Simulation summary

With r²SCAN, we obtain for BaAuBO3 (C2/c) a net spin moment of 0.00 Bohr magnetons per atom.

With r2SCAN+rVV10, we obtain for tetragonal Cu2 O4 Pd1 Tl1 (I4/mmm) a net spin moment of 0.00 Bohr magnetons per atom.

With r2SCAN+rVV10, we obtain for tetragonal Pb1 S4 Sn1 Tl2 (I-42m) a net spin moment of 0.00 Bohr magnetons per atom.

With r²SCAN, we obtain for orthorhombic Pt2 Th1 (Cmcm) a net spin moment of 0.00 Bohr magnetons per atom.

Calculations on vacancy-ordered double perovskite Rb2TeBr6 (Fm-3m) with HSEsol yield a net spin moment of 0.00 Bohr magnetons per atom.

With r²SCAN, we obtain for monoclinic Fe1 Li1 S2 (Cm) a net spin moment of 0.00 Bohr magnetons per atom.

Calculations on Rb2Sc2SnSe5 (P21/m) with r2SCAN+rVV10 yield a net spin moment of 0.00 Bohr magnetons per atom.

With r²SCAN, we obtain for tetragonal Eu1 Li2 O4 Si1 (I-42m) a net spin moment of 0.88 Bohr magnetons per atom.

With r2SCAN+U, we obtain for perovskite LuMnO3 a net spin moment of 0.80 Bohr magnetons per atom.

Calculations on tetragonal H5 Pt1 Rb3 (P4/mbm) with r²SCAN yield a net spin moment of 0.00 Bohr magnetons per atom.

With GGA-PBE, we obtain for orthorhombic Mo1 Ni1 P1 Si1 (Pnma) a net spin moment of 0.00 Bohr magnetons per atom.

With r²SCAN, we obtain for Sr3WO6 (P21/c) a net spin moment of 0.00 Bohr magnetons per atom.